With r²SCAN on HSE06 geometries, we obtain for the Ta–H complex (Ta_Zr–Hᵢ) in monoclinic zirconium dioxide (P2₁/c) (charge +1, spin 1/2, about C1 symmetry, nucleus: Zr with 7 O at 2.05 to 2.28 Å, 3.43 Å from the atom with the most spin) (remark: hardly checked against measurements for such a metal; this charge is never the stable one; the isotropic part lacks core polarization; in a test radical the isotropic part was over 25% off the all-electron value) an anisotropic component (A∥ − A_iso)/2 of the ⁹¹Zr hyperfine tensor of -0.25 MHz.